At the PBEsol on HSE06 geometries level, Cl at the O position complexed with a vacancy on the O sublattice in monoclinic zirconium oxide (space group #14) (charge +2, spin 1/2, on the O site with 3 Zr at a mean 2.09 Å and the O site with 3 Zr at a mean 2.09 Å, about C1 symmetry, nucleus: Zr with 5 O at 2.02 to 2.14 Å and 1 Cl at 2.43 Å, 3.61 Å from the atom with the most spin) (remark: hardly checked against measurements for such a metal; much of the isotropic part may be the PAW potential's error; the isotropic part is numerically unsure by about 3 MHz; the orbital term is left out, and may be large; the isotropic part lacks core polarization) shows an isotropic component of the ⁹¹Zr hyperfine tensor of -7.14 MHz.
According to r2SCAN ΔSCF on HSE06 geometries, a Ge atom (bonded to 3 Si at 2.38 to 2.41 Å and 1 Ge at 2.43 Å; 4.8 Å from the defect's centre; 6.2 Å into the Si0.75Ge0.25 from the interface) at interstitial H (charge -1; 8.7 Å into the Si0.75Ge0.25 from the interface) in a stack of SiO2/Si0.75Ge0.25(001) strained to Si (remark: atoms' shifts narrowly missed their lab check; one small model of the interface; the alloy is an ordered stand-in) has a ΔBE (Ge 2p, same atom, with defect minus without) of -0.38 eV.